HSE06+rVV10 on r2SCAN+rVV10 geometries run on one Al atom on free-standing monolayer 1H-MoTe2 with one Mo vacancy, where it lands, in a periodic sheet of 62 atoms finished: highest filled level relative to the vacuum (on the atom's side) = -5.32 eV, lowest empty level relative to the vacuum (on the atom's side) = -4.35 eV
r2SCAN+rVV10 run on one manganese atom on an unsupported 1T-phase HfSe2 monolayer with one selenium vacancy on the upper side, adsorbed from above, 47-atom sheet supercell (remark: the spin state depends on the k-mesh) finished: highest filled level relative to the vacuum (on the atom's side) = -4.84 eV, lowest empty level relative to the vacuum (on the atom's side) = -4.70 eV
HSE06+rVV10 on r2SCAN+rVV10 geometries run on one Al atom on free-standing monolayer h-BN with a six-atom hole (one ring) whose 6 rim atoms each carry one H, where it lands, in a periodic sheet of 72 atoms finished: highest filled level relative to the vacuum (on the atom's side) = -4.07 eV, lowest empty level relative to the vacuum (on the atom's side) = -2.31 eV
HSE06+rVV10 on r2SCAN+rVV10 geometries run on Pb single atom on defective free-standing 1H-MoS2 monolayer with a four-atom vacancy (1 Mo + 3 neighbouring S) cut from the upper side, adsorbed from above, 77-atom sheet supercell finished: highest filled level relative to the vacuum (on the atom's side) = -5.46 eV, lowest empty level relative to the vacuum (on the atom's side) = -4.70 eV
r2SCAN+rVV10 run on single Al atom on freestanding pristine monolayer 1T-PtS2, relaxed adsorbed position, 48 atoms per periodic cell of the sheet finished: highest filled level relative to the vacuum (on the atom's side) = -4.92 eV, lowest empty level relative to the vacuum (on the atom's side) = -4.46 eV
HSE06+rVV10 on r2SCAN+rVV10 geometries run on single Cu atom on free-standing monolayer 1H-MoS2 with a V_MoS6 vacancy complex (one Mo and its six S neighbours missing), relaxed adsorbed position, 74 atoms per periodic cell of the sheet finished: highest filled level relative to the vacuum (on the atom's side) = -6.05 eV, lowest empty level relative to the vacuum (on the atom's side) = -5.56 eV
HSE06+rVV10 on r2SCAN+rVV10 geometries run on one Li atom on free-standing monolayer 1H-MoS2 with two S vacancies, one in each face and as close as they can be, at 2% biaxial tension, where it lands, in a periodic sheet of 79 atoms finished: highest filled level relative to the vacuum (on the atom's side) = -5.60 eV, lowest empty level relative to the vacuum (on the atom's side) = -4.39 eV
r2SCAN+rVV10 run on free-standing monolayer 1T-PtSe2 with one Se vacancy in the upper face, in a periodic sheet of 47 atoms finished: highest filled level relative to the vacuum (upper face) = -5.75 eV, lowest empty level relative to the vacuum (upper face) = -4.65 eV
r2SCAN+rVV10 run on one W atom on suspended single-layer 1H-MoS2 with a pair of neighbouring V_S in the upper face, adsorbed from above, 79-atom sheet supercell finished: highest filled level relative to the vacuum (on the atom's side) = -5.35 eV, lowest empty level relative to the vacuum (on the atom's side) = -4.65 eV
HSE06+rVV10 on r2SCAN+rVV10 geometries run on single Ga atom on freestanding pristine monolayer 1T-PtSe2, relaxed adsorbed position, 48 atoms per periodic cell of the sheet (remark: the spin state depends on the k-mesh) finished: highest filled level relative to the vacuum (on the atom's side) = -4.58 eV, lowest empty level relative to the vacuum (on the atom's side) = -4.14 eV
HSE06+rVV10 on r2SCAN+rVV10 geometries run on single Cs atom on freestanding 1H-phase MoS2 monolayer with two S vacancies on opposite faces at nearest sites, relaxed adsorbed position, 79 atoms per periodic cell of the sheet finished: highest filled level relative to the vacuum (on the atom's side) = -4.79 eV, lowest empty level relative to the vacuum (on the atom's side) = -3.59 eV
HSE06+rVV10 on r2SCAN+rVV10 geometries run on single Pd atom on freestanding monolayer 1H-MoSe2 with an O_Se substitutional defect in the upper face, adsorbed from above, 81-atom sheet supercell finished: highest filled level relative to the vacuum (on the atom's side) = -5.65 eV, lowest empty level relative to the vacuum (on the atom's side) = -3.84 eV
HSE06+rVV10 on r2SCAN+rVV10 geometries run on single W atom on freestanding monolayer 1H-MoTe2 with an O_Te substitutional defect in the upper face, adsorbed from above, 63-atom sheet supercell finished: highest filled level relative to the vacuum (on the atom's side) = -5.12 eV, lowest empty level relative to the vacuum (on the atom's side) = -4.06 eV
r2SCAN+rVV10 run on Na single atom on defective free-standing 1H-MoSe2 monolayer with a four-atom vacancy (1 Mo + 3 neighbouring Se) cut from the upper side, adsorbed from above, 77-atom sheet supercell finished: highest filled level relative to the vacuum (on the atom's side) = -4.82 eV, lowest empty level relative to the vacuum (on the atom's side) = -4.28 eV
HSE06+rVV10 on r2SCAN+rVV10 geometries run on one ruthenium atom on an unsupported hexagonal BN monolayer with a 21.8° tilt boundary of five- and seven-membered rings, with N-N bonds, adsorbed from above, 96-atom sheet supercell (remark: the cell has a second, opposite boundary) finished: highest filled level relative to the vacuum (on the atom's side) = -4.77 eV, lowest empty level relative to the vacuum (on the atom's side) = -2.56 eV
HSE06+rVV10 on r2SCAN+rVV10 geometries run on one Ir atom on free-standing pristine monolayer 1T-HfSe2, where it lands, in a periodic sheet of 48 atoms finished: highest filled level relative to the vacuum (on the atom's side) = -5.81 eV, lowest empty level relative to the vacuum (on the atom's side) = -5.01 eV
r2SCAN+rVV10 run on one Sr atom on free-standing single-layer h-BN with a tetravacancy (one N and its three neighbours) where O replaces each of the 6 rim atoms, relaxed adsorbed position, 68 atoms per periodic cell of the sheet finished: highest filled level relative to the vacuum (on the atom's side) = -2.23 eV, lowest empty level relative to the vacuum (on the atom's side) = -1.67 eV
r2SCAN+rVV10 run on one Fe atom on a free-standing octahedral (1T) HfS2 monolayer missing one S atom from the upper face and a nearest S atom from the lower face, relaxed adsorbed position, 46 atoms per periodic cell of the sheet finished: highest filled level relative to the vacuum (on the atom's side) = -5.01 eV, lowest empty level relative to the vacuum (on the atom's side) = -4.90 eV
r2SCAN+rVV10 run on one nickel atom on an unsupported 1T-phase HfS2 monolayer with one sulfur vacancy on the upper side, adsorbed from above, 47-atom sheet supercell finished: highest filled level relative to the vacuum (on the atom's side) = -6.63 eV, lowest empty level relative to the vacuum (on the atom's side) = -4.93 eV
r2SCAN+rVV10 run on one rhodium atom on an unsupported hexagonal BN monolayer with a 21.8° tilt boundary of five- and seven-membered rings, with N-N bonds, adsorbed from above, 96-atom sheet supercell (remark: the cell has a second, opposite boundary) finished: highest filled level relative to the vacuum (on the atom's side) = -4.02 eV, lowest empty level relative to the vacuum (on the atom's side) = -2.62 eV
HSE06+rVV10 on r2SCAN+rVV10 geometries run on one Cr atom adsorbed on free-standing monolayer h-BN with a six-atom (one-ring) hole whose 6 rim atoms are each capped by one H, relaxed adsorbed position, 72 atoms per periodic cell of the sheet finished: highest filled level relative to the vacuum (on the atom's side) = -4.27 eV, lowest empty level relative to the vacuum (on the atom's side) = -1.87 eV
HSE06+rVV10 on r2SCAN+rVV10 geometries run on one Au atom on free-standing monolayer 1H-MoSe2 with one Mo vacancy, where it lands, in a periodic sheet of 80 atoms finished: highest filled level relative to the vacuum (on the atom's side) = -5.29 eV, lowest empty level relative to the vacuum (on the atom's side) = -4.44 eV
r2SCAN+rVV10 run on one Ga atom on free-standing monolayer GaS with one S vacancy in the upper face, where it lands from above, in a periodic sheet of 63 atoms finished: highest filled level relative to the vacuum (on the atom's side) = -5.25 eV, lowest empty level relative to the vacuum (on the atom's side) = -4.46 eV
r2SCAN+rVV10 run on Ni (single atom) / free-standing pristine 1L 1H-WS2, relaxed adsorbed position, 81 atoms per periodic cell of the sheet finished: highest filled level relative to the vacuum (on the atom's side) = -5.57 eV, lowest empty level relative to the vacuum (on the atom's side) = -3.83 eV
HSE06+rVV10 on r2SCAN+rVV10 geometries run on Sc single atom on suspended monolayer h-BN with a single V_B defect, relaxed adsorbed position, 71 atoms per periodic cell of the sheet finished: highest filled level relative to the vacuum (on the atom's side) = -5.71 eV, lowest empty level relative to the vacuum (on the atom's side) = -1.89 eV
HSE06+rVV10 on r2SCAN+rVV10 geometries run on one Sr atom on free-standing monolayer 1H-WS2 with two S vacancies, one in each face and as close as they can be, where it lands, in a periodic sheet of 79 atoms finished: highest filled level relative to the vacuum (on the atom's side) = -4.49 eV, lowest empty level relative to the vacuum (on the atom's side) = -3.21 eV
r2SCAN+rVV10 run on single Ni atom on suspended pristine single-layer 1H-WSe2, 2% biaxial tension applied, relaxed adsorbed position, 81 atoms per periodic cell of the sheet finished: highest filled level relative to the vacuum (on the atom's side) = -5.40 eV, lowest empty level relative to the vacuum (on the atom's side) = -4.02 eV
r2SCAN+rVV10 run on Sr (single atom) / free-standing pristine 1L 1H-MoSe2, relaxed adsorbed position, 81 atoms per periodic cell of the sheet (remark: the spin state depends on the k-mesh) finished: highest filled level relative to the vacuum (on the atom's side) = -3.55 eV, lowest empty level relative to the vacuum (on the atom's side) = -3.47 eV
r2SCAN+rVV10 run on one Ag atom on suspended single-layer 1H-WSe2 with a pair of neighbouring V_Se in the upper face, adsorbed from above, 79-atom sheet supercell finished: highest filled level relative to the vacuum (on the atom's side) = -4.46 eV, lowest empty level relative to the vacuum (on the atom's side) = -4.08 eV
HSE06+rVV10 on r2SCAN+rVV10 geometries run on free-standing h-BN monolayer with one B vacancy and one Au adatom, at 6% biaxial tensile strain, relaxed adsorbed position, 71 atoms per periodic cell of the sheet finished: highest filled level relative to the vacuum (on the atom's side) = -6.43 eV, lowest empty level relative to the vacuum (on the atom's side) = -4.05 eV
HSE06+rVV10 on r2SCAN+rVV10 geometries run on one Ir adatom on free-standing monolayer 1H-MoS2 with three vacant S columns around one ring, relaxed adsorbed position, 75 atoms per periodic cell of the sheet finished: highest filled level relative to the vacuum (on the atom's side) = -5.88 eV, lowest empty level relative to the vacuum (on the atom's side) = -5.08 eV
r2SCAN+rVV10 run on free-standing monolayer 1H-WS2 with one S vacancy in the upper face, in a periodic sheet of 80 atoms finished: highest filled level relative to the vacuum (upper face) = -5.93 eV, lowest empty level relative to the vacuum (upper face) = -4.42 eV